Simulation summary

Formula; Space group; Functional; D(E) averaged from about 0.2 eV below to about 0.2 eV above EF [states/eV per atom]
trigonal Ag2CuBi3; P3m1; vdW-DF; 0.358